Calculated properties

Task: estimate the r2SCAN meta-GGA result for Gd3 In1 [Pm-3m, #221].
Answer: shear modulus G 32 GPa and Young's modulus (Y) 79 GPa